DFT results

According to r2SCAN+U, LiLa2FeO6 (lithium lanthanum iron oxide) (space group C2/m) has a volumetric mass density of 6.43 g/cm³.
At the r2SCAN+rVV10 level, Cs3Sn2Br9 (space group P3m1) shows a volumetric mass density of 4.48 g/cm³, a signed distance to the hull of all other phases (positive above) of 6 meV atom⁻¹ and an E_coh of 3.03 eV per atom.